DFT results

Crystal; Symmetry; Functional; n at 589 nm along the indicatrix axis 40° from the crystallographic c axis; Refractive index nb at 589 nm; Index of refraction at 29° to the a-axis for a wavelength of 589 nm
C24H26Cl14N4Si; C2/m, No. 12; r²SCAN+rVV10 shifted to the HSE06 gap; 1.69; 1.72; 1.82